Calculated properties

When monoclinic HgCd2BeTe4 [Pm] ((010) in-plane biaxial strain of -0.75%) is calculated with AM05, the electron effective mass m* is 0.07 m_e.
We ran GGA-PBEsol on delafossite CuYO2 [R-3m] (at p = 1.5 GPa) and found that its electron effective mass m* is 0.64 m_e.
When ScTaNb2Mn2 [Imm2] (at 15 GPa) is calculated with GGA-PBEsol, the longest Ta bond length in the first coordination shell is 3.088 Å and the volumetric change is -6.857 %.
When hexagonal Ga2SeS [P-6m2] (-2% uniaxial deformation along [1-100]) is calculated with HSE06@PBE, the calculated energy band gap is 1.91 eV.
We ran MACE-MPA-0+D3(BJ) (machine-learned potential) on orthorhombic Ga3As2Sb [Imm2] and found that its atomic volume is 24.6 Å³ per atom.
When wurtzite zinc oxide is calculated with PET-MAD-S 1.6 (machine-learned potential), the Hill-averaged shear modulus GH is 41.10 GPa, the aggregate Young's modulus Y (VRH) is 112.9 GPa, the second-order elastic constant C11 is 206.8 GPa, the second-order elastic constant C12 is 129.0 GPa, the second-order elastic constant C13 is 111.1 GPa and the second-order elastic constant C33 is 219.4 GPa. In the lab, it shows a shear modulus of 46.3 GPa (zincite, single crystal, 298 K, constant electric field), a Young's modulus of 123 GPa (298 K, isotropic average from single-crystal elastic constants), a C11 of 209 GPa (single crystal), a C12 of 121.1 GPa (zincite, single crystal, 298 K), a C13 of 105.1 GPa (single crystal) and a C33 of 213.8 GPa (wurtzite).
When trigonal PbSiP2 [P3m1] (+1.6% (0001) biaxial strain, out-of-plane dimension fixed) is calculated with LDA (VWN), the calculated direct band gap is 0.564 eV.
We ran SCAN on YAlO3 [R3] and found that its calculated energy band gap is 4.68 eV.
We ran PET-OMat-S (machine-learned potential) on cubic FeCrLa2O6 [Fm-3m] (remark: not the ground state) and found that its atomic volume is 12.2 Å³ per atom.
When monoclinic Sn2ZrSe6 [C2/m] (same cell size and shape as TiSn2Se6) is calculated with optB88-vdW, the density of states within about 0.2 eV of the Fermi energy is 0.203 states/eV per atom.
We ran GGA-PBEsol on L10 PtPd [P4/mmm] and found that its crystallographic density Dx is 16.93 g/cm^3, its mean distance to the closest neighbouring atom is 2.754 Å, its lattice constant a is 2.754 Å, its unit-cell edge length c is 3.898 Å and its average nearest-neighbor distance at the 12-coordinate Pt site is 2.755 Å.
We ran PBE+U on MgLa2VO6 [R-3] and found that its lattice constant a is 5.630 Å and its unit-cell edge length c is 13.39 Å.
When tetragonal ReWO6 [P4/mmm] (at p = 7.5 GPa) is calculated with vdW-DF-cx, the density of states within about 0.2 eV of the Fermi energy is 0.152 states/eV per atom.
We ran HSE06@PBE on monoclinic AgLiNa6S4 [C2/m] ((010) in-plane biaxial strain of +2%) and found that its calculated direct band gap is 3.461 eV.
When rhombohedral Zn4CdMgO6 [R3] is calculated with CHGNet 0.3.0 (machine-learned potential) (remark: without LO-TO splitting), the highest phonon wavenumber at q = 0 (without LO–TO splitting) is 506 cm-1.
We ran r2SCAN+D3(BJ) on trigonal In2CS [P3m1] ((0001) in-plane biaxial strain of +1%) and found that its atomic volume is 21.0 Å³ per atom.
We ran MEAM (force field) on orthorhombic Ni2FeMn [Pmmm] (+1.12% [001]/[010] shear strain) and found that its elastic strain energy is 0.354 meV/atom and its shear stress component is 0.874 GPa.
We ran r²SCAN on tetragonal PTO [P4mm] and found that its calculated direct band gap is 2.978 eV.
We ran PET-OMat-S+D3(BJ) (machine-learned potential) on cubic Sr3AsCl3 [Pm-3m] and found that its longitudinal acoustic velocity (polycrystalline average) is 4.425 km/s, its transverse sound velocity vt of the polycrystalline aggregate is 2.603 km/s and its Debye temperature from elastic constants is 271.6 K.
We ran GGA-PBE on cubic Al4SbAs3 [P-43m] and found that its atomic volume is 25.1 Å³ per atom.
When orthorhombic NbTaAsP [Imm2] ((001) in-plane biaxial strain of +2.4%) is calculated with GGA-PBE, the lattice constant a is 3.471 Å, the unit cell dimension b is 3.499 Å, the unit-cell edge length c is 11.36 Å, the crystallographic density Dx is 9.140 g/cm^3, the mean distance to the closest neighbouring atom is 2.586 Å and the minimum first-shell distance around Ta is 2.547 Å.
When monoclinic SnGeSi4N8 [Pm] ((001) in-plane biaxial strain of -3%) is calculated with PET-OMat-S (machine-learned potential), the elastic strain energy is 21.93 meV/atom and the mean biaxial stress (tension positive) is -10.24 GPa.
When a sheet of Ge4NH4Cl is calculated with GGA-PBE (remark: doubtful), the CBM depth below vacuum is 3.13 eV.
We ran PET-OMAD-S (machine-learned potential) on trigonal SnAlSrH [P3m1] and found that its second-order elastic constant C44 is 31.94 GPa, its νH is 0.220, its longitudinal acoustic velocity (polycrystalline average) is 4.210 km/s, its transverse sound velocity vt of the polycrystalline aggregate is 2.523 km/s and its Debye temperature from elastic constants is 299.3 K.
When Na2ZnPbO4 [C2221] is calculated with r²SCAN, the electron effective mass m* is 0.34 m_e.
When rhombohedral AlScLa2O6 [R-3] (+1.6% (0001) biaxial strain, out-of-plane dimension fixed) is calculated with GGA-PBEsol (remark: doubtful), the electron effective mass m* is 2.30 m_e.
We ran HSE06@PBE on monoclinic AlGa7As8 [Cm] and found that its calculated energy band gap is 0.97 eV.
We ran vdW-DF-cx on hexagonal Ni2SeS [P-6m2] (+2% uniaxial deformation along [1-100]) and found that its density of states within about 0.2 eV of the Fermi energy is 0.653 states/eV per atom and its average vF is 3.592 10⁵ m/s.
When monoclinic Bi5SbSe4Te5 [Cm] ((001) in-plane biaxial strain of +1.2%) is calculated with SevenNet-l3i5+D3(BJ) (machine-learned potential), the elastic strain energy is 1.362 meV/atom and the mean biaxial stress (tension positive) is 0.583 GPa.
We ran GGA-PBE on orthorhombic NiPtCoFe [Pmmm] ((001) in-plane biaxial strain of +0.75%) and found that its longest Ni bond length in the first coordination shell is 2.616 Å and its strain along the (001) plane normal is -0.722 %.
When tetragonal AlAgPtRu2 [I4mm] (+4.5% uniaxial deformation along [110]) is calculated with GGA-PBEsol, the density of states within about 0.2 eV of the Fermi energy is 1.077 states/eV per atom and the longitudinal stress in uniaxial tension (+) or compression (−) is 7.897 GPa.
When tetragonal Na3Cl2F [I4/mmm] is calculated with GGA-PBEsol, the lowest optical phonon frequency at Γ (imaginary shown as negative) is -99.14 cm-1, the ⟨ε∞⟩ is 2.368, the n_avg (long-wavelength limit, mean over directions) is 1.539 and the optical anisotropy Δn (ne − no) is -0.019.